Simulation summary

Compound  System  Theory  Remark  Transition-state energy referenced to the reactants at infinite separation [eV]
amorphous SiO2 with 4.1 OH/nm²  reaction O-H* + Ir(acac)3 → O-Ir(acac)2* + Hacac (Ir(acac)3 = tris(acetylacetonato)iridium) at a full inhibitor layer of (dimethylamino)trimethylsilane (bound by SiMe3(NMe2) + H* → SiC3H9* + C2H7N; 2.8 per nm²), less one molecule per cell,, lateral cell area: 1.45 nm²  rev-vdW-DF2//r²SCAN+rVV10  not checked against measurements; from a constrained structure, not a true saddle; one patch of a glass that a learned potential made; the slab has a lower form; the top may be a constrained point on the way into the layer  1.46